Computed values

*CH3CH2C(O)CHCHCHCHCH → *CH3CH2C(O)CHCHCCHCH + *H over Mo(110) by harmonic transition-state theory on RPBE//rev-vdW-DF2 -> log10 of the forward rate constant in s⁻¹ at 200 °C 9.8, log10 of the forward rate constant in s⁻¹ at 300 °C 10.5, log10 of the forward rate constant in s⁻¹ at 400 °C 10.9, log₁₀(k_−1/s⁻¹), reverse step, per site with θ = 1 for each reacting adsorbate, T = 300 °C 6.3
H2(ads) + Cl(ads) → HCl(ads) + H(ads) on Al/Sc-terminated Al3Sc(111) by harmonic transition-state theory on RPBE//rev-vdW-DF2 -> log10 of the forward rate constant in site⁻¹ s⁻¹ at 200 °C and unit coverages 0.0, log10 of the forward rate constant in site⁻¹ s⁻¹ at 300 °C and unit coverages 2.1, log10 of the forward rate constant in site⁻¹ s⁻¹ at 400 °C and unit coverages 3.6, log₁₀(k_−1/s⁻¹), reverse step, per site with θ = 1 for each reacting adsorbate, T = 300 °C 10.7
the reaction cyclo[C(CHCH2)CHCHCHCH]* → cyclo[C(CHCH)CHCHCHCH]* + H* on Ru(0001) by harmonic transition-state theory on r²SCAN+rVV10//rev-vdW-DF2 (remark: the same calculation in rev-vdW-DF2 missed its lab check on barriers) -> log10 of the forward rate constant in s⁻¹ at 200 °C 9.8, log10 of the forward rate constant in s⁻¹ at 300 °C 10.4, log10 of the forward rate constant in s⁻¹ at 400 °C 10.8, log₁₀(k_−1/s⁻¹), reverse step, per site with θ = 1 for each reacting adsorbate, T = 300 °C 7.4
the reaction Ni(C2H4)Cl* → NiCl* + C2H4* on Al/Ni-terminated NiAl(110) by harmonic transition-state theory on r²SCAN+rVV10//rev-vdW-DF2 (remark: the same calculation in rev-vdW-DF2 missed its lab check on barriers; only an estimate, as no saddle converged) -> log10 of the forward rate constant in s⁻¹ at 200 °C 2.9, log10 of the forward rate constant in s⁻¹ at 300 °C 4.9, log10 of the forward rate constant in s⁻¹ at 400 °C 6.3, log₁₀(k_−1/s⁻¹), reverse step, per site with θ = 1 for each reacting adsorbate, T = 300 °C 11.2
H-elimination step cyclo[CCHCHCHCHCH]* → cyclo[CCCHCHCHCH]* + H* on an Ir(211) slab by harmonic transition-state theory on RPBE//rev-vdW-DF2 -> log10 of the forward rate constant in s⁻¹ at 200 °C 3.7, log10 of the forward rate constant in s⁻¹ at 300 °C 5.4, log10 of the forward rate constant in s⁻¹ at 400 °C 6.6, log₁₀(k_−1/s⁻¹), reverse step, per site with θ = 1 for each reacting adsorbate, T = 300 °C 2.1
SiF2N(CH3)2* → N(CH3)2* + SiF2* on Si-terminated RhSi(011) (MnP-type, b < a < c) by harmonic transition-state theory on rev-vdW-DF2 (remark: this method missed its lab check on barriers) -> log10 of the forward rate constant in s⁻¹ at 200 °C 8.1, log10 of the forward rate constant in s⁻¹ at 300 °C 9.1, log10 of the forward rate constant in s⁻¹ at 400 °C 9.7, log₁₀(k_−1/s⁻¹), reverse step, per site with θ = 1 for each reacting adsorbate, T = 300 °C 10.7
reaction Mo((CH3)3CN)(N(CH3)2)* → Mo((CH3)3CN)* + N(CH3)2* on Mo/N-terminated β-Mo2N(001) by harmonic transition-state theory on optB88-vdW//rev-vdW-DF2 (remark: the same calculation in rev-vdW-DF2 missed its lab check on barriers; the program warned about an electronic state) -> log10 of the forward rate constant in s⁻¹ at 200 °C -0.6, log10 of the forward rate constant in s⁻¹ at 300 °C 1.7, log10 of the forward rate constant in s⁻¹ at 400 °C 3.4, log₁₀(k_−1/s⁻¹), reverse step, per site with θ = 1 for each reacting adsorbate, T = 300 °C 11.4
reaction cyclo[CH2CH2CH2CH2CHCH]* → cyclo[CH2CH2CH2CHCHCH]* + H* on Al-terminated Al3Ti(110) by harmonic transition-state theory on optB88-vdW//rev-vdW-DF2 (remark: the same calculation in rev-vdW-DF2 missed its lab check on barriers) -> log10 of the forward rate constant in s⁻¹ at 200 °C 1.8, log10 of the forward rate constant in s⁻¹ at 300 °C 3.6, log10 of the forward rate constant in s⁻¹ at 400 °C 4.9, log10 of the reaction probability per gas-surface collision at 300 °C -7.2
the reaction CH2NH* → CHNH* + H* on Ni(111) by harmonic transition-state theory on RPBE//rev-vdW-DF2 -> log10 of the forward rate constant in s⁻¹ at 200 °C 10.6, log10 of the forward rate constant in s⁻¹ at 300 °C 11.0, log10 of the forward rate constant in s⁻¹ at 400 °C 11.4, log₁₀(k_−1/s⁻¹), reverse step, per site with θ = 1 for each reacting adsorbate, T = 300 °C 7.5, log10 of the reaction probability per gas-surface collision at 300 °C -3.3
reaction CuO(dmap)* → Cu(dmap)* + O* on Cu(111), dmap: 1-dimethylamino-2-propoxide by harmonic transition-state theory on r²SCAN+rVV10//rev-vdW-DF2 (remark: the same calculation in rev-vdW-DF2 missed its lab check on barriers; the saddle has no imaginary mode on a rigid slab) -> log10 of the forward rate constant in s⁻¹ at 200 °C 9.1, log10 of the forward rate constant in s⁻¹ at 300 °C 9.7, log10 of the forward rate constant in s⁻¹ at 400 °C 10.1, log₁₀(k_−1/s⁻¹), reverse step, per site with θ = 1 for each reacting adsorbate, T = 300 °C 11.5
*SiH2Cl2 → *SiHCl2 + *H over W(110) by harmonic transition-state theory on RPBE//rev-vdW-DF2 (remark: it probably has a faster way to split) -> log10 of the forward rate constant in s⁻¹ at 200 °C 12.9, log10 of the forward rate constant in s⁻¹ at 300 °C 12.9, log10 of the forward rate constant in s⁻¹ at 400 °C 13.0, log₁₀(k_−1/s⁻¹), reverse step, per site with θ = 1 for each reacting adsorbate, T = 300 °C 10.6, log10 of the reaction probability per gas-surface collision at 300 °C 0.0
CH3C(N)N* → CH3CN* + N* on Al/Co-terminated CoAl(110) by harmonic transition-state theory on RPBE//rev-vdW-DF2 -> log10 of the forward rate constant in s⁻¹ at 200 °C 1.0, log10 of the forward rate constant in s⁻¹ at 300 °C 3.3, log10 of the forward rate constant in s⁻¹ at 400 °C 4.9, log₁₀(k_−1/s⁻¹), reverse step, per site with θ = 1 for each reacting adsorbate, T = 300 °C -0.4
MoSi2(110) surface step SiHF(a) → SiF(a) + H(a) (tetragonal phase, Mo/Si-terminated) by harmonic transition-state theory on r²SCAN+rVV10//rev-vdW-DF2 (remark: the same calculation in rev-vdW-DF2 missed its lab check on barriers) -> log10 of the forward rate constant in s⁻¹ at 200 °C 5.6, log10 of the forward rate constant in s⁻¹ at 300 °C 7.0, log10 of the forward rate constant in s⁻¹ at 400 °C 7.9, log₁₀(k_−1/s⁻¹), reverse step, per site with θ = 1 for each reacting adsorbate, T = 300 °C 7.6
elementary step CH2CHCH* + * → CHCHCH* + H* on θ-CuAl2(001) with Al termination by harmonic transition-state theory on optB88-vdW//rev-vdW-DF2 (remark: the same calculation in rev-vdW-DF2 missed its lab check on barriers) -> log10 of the forward rate constant in s⁻¹ at 200 °C 3.7, log10 of the forward rate constant in s⁻¹ at 300 °C 5.3, log10 of the forward rate constant in s⁻¹ at 400 °C 6.5, log₁₀(k_−1/s⁻¹), reverse step, per site with θ = 1 for each reacting adsorbate, T = 300 °C 5.3
reaction Co(Me-amd)2* → Co(Me-amd)* + Me-amd* on Co/Si-terminated CoSi(100), Me-amd: N,N'-dimethylacetamidinate by harmonic transition-state theory on RPBE//rev-vdW-DF2 (remark: the barrier may be far too high, as the path may not begin at the reactant's lowest pose; DFT didn't follow the whole path) -> log10 of the forward rate constant in s⁻¹ at 200 °C -3.9, log10 of the forward rate constant in s⁻¹ at 300 °C -0.8, log10 of the forward rate constant in s⁻¹ at 400 °C 1.4, log₁₀(k_−1/s⁻¹), reverse step, per site with θ = 1 for each reacting adsorbate, T = 300 °C -3.7, log10 of the reaction probability per gas-surface collision at 300 °C -4.0
breakup of surface-bound HfNCl into an adsorbed HfN fragment and one chlorine adatom on the hafnium/nitrogen-terminated (100) face of HfN by harmonic transition-state theory on r²SCAN+rVV10//rev-vdW-DF2 (remark: the same calculation in rev-vdW-DF2 missed its lab check on barriers; the program warned about an electronic state) -> log10 of the forward rate constant in s⁻¹ at 200 °C 4.7, log10 of the forward rate constant in s⁻¹ at 300 °C 6.0, log10 of the forward rate constant in s⁻¹ at 400 °C 7.0, log₁₀(k_−1/s⁻¹), reverse step, per site with θ = 1 for each reacting adsorbate, T = 300 °C 9.4
the reaction CH3CH2OH* + Cl* → CH3CH2O* + HCl* on Rh(111) by harmonic transition-state theory on rev-vdW-DF2 (remark: this method missed its lab check on barriers; a lower path, on which other bonds change too, may exist) -> log10 of the forward rate constant in site⁻¹ s⁻¹ at 200 °C and unit coverages -2.3, log10 of the forward rate constant in site⁻¹ s⁻¹ at 300 °C and unit coverages 0.6, log10 of the forward rate constant in site⁻¹ s⁻¹ at 400 °C and unit coverages 2.6, log₁₀(k_−1/s⁻¹), reverse step, per site with θ = 1 for each reacting adsorbate, T = 300 °C 9.5
reaction BC* → B* + C* on Si-terminated IrSi(011) (axes b < a < c) by harmonic transition-state theory on rev-vdW-DF2 (remark: this method missed its lab check on barriers; the surface itself rearranges) -> log10 of the forward rate constant in s⁻¹ at 200 °C -3.3, log10 of the forward rate constant in s⁻¹ at 300 °C -0.4, log10 of the forward rate constant in s⁻¹ at 400 °C 1.6
cleavage of adsorbed SiClI into adsorbed SiCl and one I adatom on the Si-terminated (021) face of TiSi2 in the C49 structure (lattice constants ordered a < c < b) by harmonic transition-state theory on optB88-vdW//rev-vdW-DF2 (remark: the same calculation in rev-vdW-DF2 missed its lab check on barriers; the saddle is mainly another motion than the bond's breaking) -> log10 of the forward rate constant in s⁻¹ at 200 °C 10.2, log10 of the forward rate constant in s⁻¹ at 300 °C 10.7, log10 of the forward rate constant in s⁻¹ at 400 °C 11.0, log₁₀(k_−1/s⁻¹), reverse step, per site with θ = 1 for each reacting adsorbate, T = 300 °C 4.1
the reaction CH2CC* → CHCC* + H* on Si-terminated TaSi2(10-12) by harmonic transition-state theory on RPBE//rev-vdW-DF2 -> log10 of the forward rate constant in s⁻¹ at 200 °C 6.4, log10 of the forward rate constant in s⁻¹ at 300 °C 7.6, log10 of the forward rate constant in s⁻¹ at 400 °C 8.4
N2H4* → NH2NH* + H* on N/Ti-terminated TiN(100) by harmonic transition-state theory on r²SCAN+rVV10//rev-vdW-DF2 (remark: the same calculation in rev-vdW-DF2 missed its lab check on barriers) -> log10 of the forward rate constant in s⁻¹ at 200 °C 6.7, log10 of the forward rate constant in s⁻¹ at 300 °C 7.7, log10 of the forward rate constant in s⁻¹ at 400 °C 8.4, log₁₀(k_−1/s⁻¹), reverse step, per site with θ = 1 for each reacting adsorbate, T = 300 °C 7.2, log10 of the reaction probability per gas-surface collision at 300 °C -0.1
SiHCl2* → SiHCl* + Cl* on Ni/Si-terminated NiSi(111) by harmonic transition-state theory on optB88-vdW//rev-vdW-DF2 (remark: the same calculation in rev-vdW-DF2 missed its lab check on barriers) -> log10 of the forward rate constant in s⁻¹ at 200 °C 9.2, log10 of the forward rate constant in s⁻¹ at 300 °C 9.8, log10 of the forward rate constant in s⁻¹ at 400 °C 10.2, log₁₀(k_−1/s⁻¹), reverse step, per site with θ = 1 for each reacting adsorbate, T = 300 °C 5.3
the reaction cyclo[CH(SiI)CHCHCHCH]* → cyclo[CH(Si)CHCHCHCH]* + I* on Si-terminated TiSi(210) (axes b < c < a) by harmonic transition-state theory on RPBE//rev-vdW-DF2 -> log10 of the forward rate constant in s⁻¹ at 200 °C -0.1, log10 of the forward rate constant in s⁻¹ at 300 °C 1.9, log10 of the forward rate constant in s⁻¹ at 400 °C 3.4, log₁₀(k_−1/s⁻¹), reverse step, per site with θ = 1 for each reacting adsorbate, T = 300 °C 3.7
reaction Ta((CH3)3CN)(N(CH3)2)2(NH2)* → Ta((CH3)3CN)(N(CH3)2)2(NH)* + H* on N-terminated ε-TaN(10-11) by harmonic transition-state theory on optB88-vdW//rev-vdW-DF2 (remark: the same calculation in rev-vdW-DF2 missed its lab check on barriers) -> log10 of the forward rate constant in s⁻¹ at 200 °C 8.4, log10 of the forward rate constant in s⁻¹ at 300 °C 9.6, log10 of the forward rate constant in s⁻¹ at 400 °C 10.4, log₁₀(k_−1/s⁻¹), reverse step, per site with θ = 1 for each reacting adsorbate, T = 300 °C -3.9